First-principles data

With r2SCAN, we obtain for Al_Si substitutional defect at a 90° Shockley partial with C core in C1 Si1 (#216) (Burgers vector 1/6⟨112⟩, line along ⟨110⟩, glide plane (111), core structure: glide set, with the double-period reconstruction, one defect per 12.3 Å of line) a d_NN(Al), bulk, q = -1 of 1.97 Å and a Löwdin charge of Al in the bulk, charge state -1 of 0.82 e.